Simulation summary

rhombohedral LaOF, point defect Va_La⁰, 24-site supercell, all Δμ = 0 relative to the elemental phases by WC (remark: doubtful: it includes the strain energy of another functional's geometry) => energy of formation 14.49 eV
hexagonal BaNbO3 (barium niobium oxide) in P6_3/mmc, point defect H_i⁰, 30-site supercell, all Δμ = 0 relative to the elemental phases by LDA => energy of formation 0.90 eV
rock-salt HfN in Fm-3m, point defect N_i⁰, 32-atom cell, N-rich growth conditions by PBE => energy of formation 2.89 eV
orthorhombic Zn4S3Se in Amm2, point defect Va_Zn⁰ (next to 2 S and 2 Se), 48-site supercell, all Δμ = 0 relative to the elemental phases by PBE (remark: doubtful) => energy of formation 3.47 eV
monoclinic Ga3AlO6 (gallium aluminum oxide) in Cm, point defect Va_Al⁰, 40-site supercell, all Δμ = 0 relative to the elemental phases by r2SCAN (remark: doubtful: it includes the strain energy of another functional's geometry) => energy of formation 13.03 eV
orthorhombic Ge2Si3 in Imm2, point defect Va_Si⁰ (site 1 of 6), 30-atom cell, Ge-rich growth conditions by PBE => energy of formation 3.48 eV
delafossite CuInO2 in R-3m, neutral O vacancy, 28-atom cell, from the pure elements by MACE-MPA-0 (machine-learned potential) => energy of formation 4.20 eV
InSb3Te6, point defect Te_Sb⁰ (site 1 of 3) in a sheet, 20-site supercell, all Δμ = 0 relative to the elemental phases by PBEsol => energy of formation 0.77 eV
rhombohedral Li2GeTeO6 in R3, point defect Te_Li⁰ (3-fold site), 40-site supercell, all Δμ = 0 relative to the elemental phases by PET-OMat-S+D3(BJ) (machine-learned potential) => energy of formation 5.58 eV
trigonal RuIrBr6 (ruthenium iridium bromide) in P-31m, point defect Br_i⁰, 24-site supercell, all Δμ = 0 relative to the elemental phases by vdW-DF-cx (remark: doubtful: it includes the strain energy of another functional's geometry) => energy of formation 1.03 eV
Y2O3 in R-3c, neutral O vacancy, 30-atom cell, Y-rich by LDA => energy of formation 0.70 eV
Ag3CuNi2Sn2 in Amm2, neutral Ag vacancy (next to 4 Ag, 4 Ni and 4 Sn), 32-atom cell, from the pure elements by PBE (remark: doubtful: it includes the strain energy of another functional's geometry) => energy of formation -0.23 eV
B1 PbS, point defect Va_S⁰, 54-atom cell, S-rich growth conditions by PET-OMat-S (machine-learned potential) => energy of formation 2.22 eV
trigonal W2SSe2Te in P3m1, point defect Va_Te⁰, 24-site supercell, all Δμ = 0 relative to the elemental phases by MACE-MPA-0+D3(BJ) (machine-learned potential) => energy of formation 1.32 eV
trigonal TiNbAlC (titanium niobium aluminum carbide) in P-3m1, point defect Va_Al⁰, 32-site supercell, all Δμ = 0 relative to the elemental phases by r2SCAN => energy of formation 3.29 eV
delta-WN in P-6m2, neutral N vacancy, 36-atom cell, W-rich by PBE => energy of formation -0.58 eV